Simulation summary

We ran LDA on the AbC/AcB structure of antiparallel (AP) bilayer ZrSe2 (out-of-plane pressure of 4 GPa, stacking labeled bottom to top, anions in uppercase) (remark: not checked against measurements) and found that its interlayer spacing between the facing atomic planes is 2.621 Å, its electrostatic potential step (vacuum above minus below) is 132.5 mV, its interlayer shear mode of rigid layers is 22.2 cm-1, its interlayer breathing mode of rigid layers is 56.3 cm-1 and its mean electrostatic potential at the upper layer's atoms minus the lower's is 102.1 mV.